DFT results

| compound | space group | case | theory | electron affinity [eV] |
|---|---|---|---|---|
| SrBiO3 | P21/c | (10-1) surface, ending in O over O and O, from the bulk band edges | HSE06 | 3.56 |
| Ag2SnTe3(100) surface | Cmc2_1 | AgTe-terminated, with SnTe beneath, from the bulk band edges | HSE06 | 4.51 |
| BaGa2As2(121) surface | P2_1/c | Ga-terminated, with Ga and BaGaAs beneath, from the bulk band edges | r2SCAN+rVV10 | 2.55 |
| sodium gallium hydride(100) surface | Cmcm | H-terminated, with NaGaH2 beneath, from the bulk band edges | HSE06 | 1.57 |